DFT results

Within TM, hexagonal Zr5HfN6 (P-62m) is found to have an enthalpy of formation of -1.54 eV atom⁻¹.